Simulation summary

hybrid DFT (HSE06) predicts that a two-dimensional structure of SnZrS$_{4}$ in P2/m (2L) has a VBM depth below vacuum of 7.22 eV.

rVV10 gives a (100) film of TaPO5 (about 10 Å thick (on the ordered crystal's own axes)) a VBM depth below vacuum of 7.62 eV.

DFT-PBEsol gives the (010) surface plane of wolframite TaInO$_{4}$ (11.6 Å thick) a VBM depth below vacuum of 7.04 eV.

DFT (r2SCAN) gives the (001) surface plane of tetragonal scheelite VBiO$_{4}$ in I4$_{1}$/a (8.7 Å thick) a VBM depth below vacuum of 7.47 eV.